First-principles data

Calculations on the reaction Ir(EtCp)(cod)* → Ir(cyclo[C(CHCH3)CHCHCHCH])(cod)* + H* on Ir(211) precovered with 7.7 NH per nm² (1.82 nm² cell, cod: 1,5-cyclooctadiene) with rev-vdW-DF2 (remark: this method missed its lab check on clean surfaces' barriers) yield an ETS − E(gas-phase reactant) of 0.42 eV.
Calculations on the decomposition of surface-bound N2H4 to surface-bound NH2NH and H on Ru(0001) with 2.9 coadsorbed CH2CHCH2 per nm² (1.02 nm² cell) with r2SCAN+rVV10//rev-vdW-DF2 (remark: the same calculation in rev-vdW-DF2 missed its lab check on clean surfaces' barriers; any barrier to entering the layer is left out) yield an ETS − E(gas-phase reactant) of -0.52 eV.
With optB88-vdW//rev-vdW-DF2, we obtain for the reaction Co(tmeda)Cl2* → Co(tmeda)Cl* + Cl* on Si-terminated CoSi2(111) precovered with 5.4 CH3 per nm² (1.49 nm² cell, tmeda: tetramethylethylenediamine) (remark: the same calculation in rev-vdW-DF2 missed its lab check on clean surfaces' barriers; the surface itself rearranges; the barrier may be too low, as DFT didn't follow the whole path; any barrier to entering the layer is left out) an ETS − E(gas-phase reactant) of -2.22 eV.
With RPBE//rev-vdW-DF2, we obtain for the reaction Si2H6* → 2 SiH3* on Rh(111) precovered with 2.5 Me-amd per nm² (1.57 nm² cell, Me-amd: N,N'-dimethylacetamidinate) (remark: the path may rise further; only an estimate, as no saddle converged; further bonds break past the saddle) an ETS − E(gas-phase reactant) of 0.43 eV.
Calculations on the reaction SiH3N(CH3)2* → N(CH3)2* + SiH3* on Si-terminated MnP-type RhSi(011) (axes b < a < c) precovered with 10.1 F per nm² (surface cell area 1.58 nm²) with r2SCAN+rVV10//rev-vdW-DF2 (remark: the same calculation in rev-vdW-DF2 missed its lab check on clean surfaces' barriers; the layer has a lower arrangement that the search missed; the barrier may be far too high, as the path may not begin at the reactant's lowest pose; the surface itself rearranges; counts from the reactant's rearranged layer; the top may be too high, as its layer is in a higher form than the reactant's; may include a further rebuilding of the surface; any barrier to entering the layer is left out; only an estimate, as no saddle converged; further bonds break past the saddle) yield an ETS − E(gas-phase reactant) of -0.80 eV.
Calculations on the reaction Ni(CH2CHCH2)(Cp)* → Ni(CH2CCH2)(Cp)* + H* on Si-terminated NiSi2(111) precovered with 5.2 CH2CHCH2 per nm² (1.15 nm² cell) with optB88-vdW//rev-vdW-DF2 (remark: the same calculation in rev-vdW-DF2 missed its lab check on clean surfaces' barriers; the layer has a lower arrangement that the search missed; the surface itself rearranges; counts from the reactant's rearranged layer; the top may be too high, as its layer is in a higher form than the reactant's; the search may have missed a lower arrangement of the layer) yield an ETS − E(gas-phase reactant) of 1.80 eV.
With RPBE//rev-vdW-DF2, we obtain for the reaction HF* → F* + H* on Si-terminated tetragonal WSi2(112) precovered with 16.9 F per nm² (1.24 nm² cell) (remark: the layer has a lower arrangement that the search missed; the surface itself rearranges; may include a further rebuilding of the surface) an ETS − E(gas-phase reactant) of 1.44 eV and a ΔETS relative to the clean surface (gas-phase reference for both) of 1.03 eV.
Calculations on the surface reaction BH₃* → BH₂* + H* over Mo(321) in the presence of 1.8 adsorbed acac groups per nm² (1.67 nm² cell, acac: acetylacetonate) with optB88-vdW//rev-vdW-DF2 (remark: the same calculation in rev-vdW-DF2 missed its lab check on clean surfaces' barriers; the layer has a lower arrangement that the search missed; any barrier to entering the layer is left out) yield an ETS − E(gas-phase reactant) of -2.72 eV.
With rev-vdW-DF2, we obtain for SiH₄* dissociation into SiH₃* and H* on the Si-terminated (112) surface of tetragonal MoSi₂ with 6.5 preadsorbed Br atoms per nm² (surface cell area 1.24 nm²) (remark: this method missed its lab check on clean surfaces' barriers; the layer has a lower arrangement that the search missed; the surface itself rearranges; the layer rearranges into a higher form than its reference, and a lower one may exist) an ETS − E(gas-phase reactant) of 0.34 eV and a ΔETS relative to the clean surface (gas-phase reference for both) of 0.11 eV.
Calculations on the reaction TiCpCl3* → TiCl3* + (Cp)* on Si-terminated C54-TiSi2(111) precovered with 17.6 Ti per nm² (surface cell area 1.36 nm²) with r2SCAN+rVV10//rev-vdW-DF2 (remark: the same calculation in rev-vdW-DF2 missed its lab check on clean surfaces' barriers; may include the slab's own magnetism; DFT didn't follow the whole path) yield an ETS − E(gas-phase reactant) of -3.96 eV.
Calculations on the reaction Al(Cp)* → Al* + (Cp)* on Al/Ru-terminated RuAl(110) with rev-vdW-DF2 (remark: this method missed its lab check) yield an ETS − E(gas-phase reactant) of -2.70 eV.
Calculations on the reaction AlH3(N(CH3)3)* → AlH2(N(CH3)3)* + H* on Al/Ni-terminated NiAl(110) precovered with 2.4 dmap per nm² (1.64 nm² cell, dmap: 1-dimethylamino-2-propoxide) with rev-vdW-DF2 (remark: this method missed its lab check on clean surfaces' barriers; the layer has a lower arrangement that the search missed; any barrier to entering the layer is left out) yield an ETS − E(gas-phase reactant) of -1.64 eV.
With r2SCAN+rVV10//rev-vdW-DF2, we obtain for bond scission in adsorbed SiClI₃ yielding SiI₃* + Cl* on the Ni/Si termination of NiSi(010) (Miller indices for b < a < c) (remark: the same calculation in rev-vdW-DF2 missed its lab check; it probably has a faster way to split; only an estimate, as no saddle converged; a reactant or product has no intact minimum) an ETS − E(gas-phase reactant) of -1.49 eV.
With optB88-vdW//rev-vdW-DF2, we obtain for the splitting of surface-bound NbCl₅ into adsorbed NbCl₄ and one chlorine adatom on the silicon-terminated (10-12) face of NbSi₂ precovered with 16.9 niobium atoms per square nanometer (surface cell area 1.53 nm²) (remark: the same calculation in rev-vdW-DF2 missed its lab check on clean surfaces' barriers; the surface itself rearranges; counts from the reactant's rearranged layer; the top may be too high, as its layer is in a higher form than the reactant's; the layer is metastable; only an estimate, as no saddle converged) an ETS − E(gas-phase reactant) of -6.64 eV.
With RPBE//rev-vdW-DF2, we obtain for the reaction C2H6* → C2H5* + H* on Al/Cu-terminated θ-CuAl2(101) an ETS − E(gas-phase reactant) of 1.92 eV.
With rev-vdW-DF2, we obtain for the reaction SiH3Cl* → SiH2Cl* + H* on Si-terminated TaSi2(10-12) precovered with 6.5 I per nm² (1.53 nm² cell) (remark: this method missed its lab check on clean surfaces' barriers; the barrier may be far too high, as the path may not begin at the reactant's lowest pose; the surface itself rearranges; the layer rearranges into a higher form than its reference, and a lower one may exist; the search may have missed a lower arrangement of the layer; getting through the layer probably has a higher barrier) an ETS − E(gas-phase reactant) of 0.71 eV.
Calculations on the reaction AlH3(N(CH3)3)* → AlH3* + N(CH3)3* on Al/Co-terminated CoAl(110) precovered with 17.6 Co per nm² (surface cell area 0.91 nm²) with optB88-vdW//rev-vdW-DF2 (remark: the same calculation in rev-vdW-DF2 missed its lab check on clean surfaces' barriers; the barrier may be far too high, as the path may not begin at the reactant's lowest pose; the path may rise further; only an estimate, as no saddle converged; further bonds break past the saddle) yield an ETS − E(gas-phase reactant) of 0.41 eV.
Calculations on the reaction Ni(CH₂CHCH₂)₂* → Ni(CH₂CHCH₂)(CH₂CCH₂)* + H* on Ni-terminated δ-Ni₂Si(100) (axes b < a < c) precovered with 4.8 I per nm² (surface cell area 1.05 nm²) with RPBE//rev-vdW-DF2 (remark: the barrier may be too high, as the path starts above the reactants' lowest state; the layer rearranges into a higher form than its reference, and a lower one may exist) yield an ETS − E(gas-phase reactant) of 3.21 eV.